Computed values

Calculations on Sc on the Ti site in amorphous O66.67Ti33.33 (average over sites, Fermi level at the valence band maximum, referenced to hexagonal close-packed Sc and omega-phase Ti) with r2SCAN (remark: the same calculation in HSE06 failed its lab check; a learned potential made the glass) yield a formation energy of the defect with charge 0 of 1.28 eV and a formation energy of the defect with charge -1 of 1.77 eV.
With r2SCAN, we obtain for amorphous W77Si5N18 (at.%) (remark: a learned potential made the glass; some cells are partly ordered) a cv (harmonic, 500 K) of 0.163 J/(g K) and a cv (harmonic, 600 K) of 0.166 J/(g K).
With r2SCAN, we obtain for amorphous Nb2O5–TeO2 (58.7 mol% Nb2O5, 41.3 mol% TeO2) (remark: a learned potential made the glass) a static dielectric constant of 25.721.
With r2SCAN+rVV10, we obtain for amorphous La2O3–HfO2–Al2O3 (36.2 mol% La2O3, 46.2 mol% HfO2, 17.7 mol% Al2O3) (remark: a learned potential made the glass) a gravimetric density of 6.654 g/cc, a modulus of elasticity of 99.899 GPa, an average cation coordination number of 6.166, an average distance between bonded atoms of 2.266 Å and a formation energy E_f of -3.649 eV/atom.
Calculations on amorphous TiO2–Nb2O5–SiO2 (50.3 mol% TiO2, 17 mol% Nb2O5, 32.7 mol% SiO2) with r2SCAN+rVV10 (remark: a learned potential made the glass) yield a mean Born effective charge (BEC) on niobium atoms of 5.90 e, a mean Born effective charge (BEC) on oxygen atoms of -2.29 e, a mean Born effective charge (BEC) on silicon atoms of 3.99 e and a mean Born effective charge (BEC) on titanium atoms of 4.87 e.
Calculations on amorphous In2O3–ZnO–GeO2 (60 mol% In2O3, 20.8 mol% ZnO, 19.2 mol% GeO2) with r2SCAN+rVV10 (remark: a learned potential made the glass; this method failed its lab check; its conductivities tend to be low) yield an Allen–Feldman thermal conductivity κAF at T = 100 K of 0.432 W m⁻¹ K⁻¹, an Allen–Feldman thermal conductivity κAF at T = 150 K of 0.561 W m⁻¹ K⁻¹, an Allen–Feldman thermal conductivity κAF at T = 200 K of 0.648 W m⁻¹ K⁻¹, an Allen–Feldman thermal conductivity κAF at T = 250 K of 0.706 W m⁻¹ K⁻¹, an Allen–Feldman thermal conductivity κAF at T = 400 K of 0.793 W m⁻¹ K⁻¹ and an Allen–Feldman thermal conductivity κAF at T = 500 K of 0.818 W m⁻¹ K⁻¹.
Calculations on amorphous In2O3–SnO2–SiO2 (29.9 mol% In2O3, 37.7 mol% SnO2, 32.5 mol% SiO2) with r2SCAN with HSE06's shift (remark: a learned potential made the glass) yield a refractive index at 633 nm of 1.943.
With r2SCAN+rVV10, we obtain for amorphous Ti80Pb20 oxide (remark: a learned potential made the glass) a mean Born effective charge (BEC) on oxygen atoms of -2.68 e, a mean Born effective charge (BEC) on lead atoms of 3.43 e and a mean Born effective charge (BEC) on titanium atoms of 5.17 e.
With HSE06, we obtain for an Au substitutional on In in a-InGaZnO4 (remark: this method missed its lab check; a learned potential made the glass; often inside a band) a trap level σ over sites (vertical transition -1 → -2, energies from Ev) of 0.41 eV.
Calculations on amorphous Ge25Sb20Te55 with r2SCAN+rVV10 (remark: a learned potential made the glass) yield a cv (harmonic, 100 K) of 0.180 J/(g K), a cv (harmonic, 150 K) of 0.200 J/(g K), a cv (harmonic, 200 K) of 0.209 J/(g K), a cv (harmonic, 250 K) of 0.213 J/(g K), a cv (harmonic, 300 K) of 0.216 J/(g K) and a cv (harmonic, 400 K) of 0.218 J/(g K).
With r2SCAN+rVV10, we obtain for amorphous Ge15Sb12Se47Te26 (remark: a learned potential made the glass) a dielectric constant (electronic part) of 9.79 and a static dielectric constant of 17.5.
Calculations on B on the Si site in amorphous O45.45Hf18.18Si18.18N18.18 (site average) with HSE06 (remark: this method failed its lab check in oxides; a learned potential made the glass) yield a (0/1-) acceptor level above the valence band of 0.99 eV and a (0/1-) acceptor level below the conduction band of 3.40 eV.
Calculations on amorphous Al2O3–HfO2 (86.9 mol% Al2O3, 13.1 mol% HfO2) with r2SCAN (remark: a learned potential made the glass) yield a static dielectric constant of 9.624.
Calculations on amorphous C61H6N5Si28 (2.060 g/cm3) with r2SCAN+rVV10 (remark: a learned potential made the glass; this method failed its lab check; its conductivities tend to be low) yield an Allen–Feldman thermal conductivity κAF at T = 600 K of 1.03 W m⁻¹ K⁻¹.
With HSE06, we obtain for Ce on Hf's site in amorphous HfO2 (remark: this method failed its lab check; a learned potential made the glass; the carrier often lies away from the defect) a SD of the (+1/0) level above EV over sites of 0.27 eV.
Calculations on amorphous B55C33N12 (at.%, 3.109 g/cm3) with r2SCAN+rVV10 (remark: a learned potential made the glass; the glass is under strong stress) yield a calculated pressure of 28.4 GPa.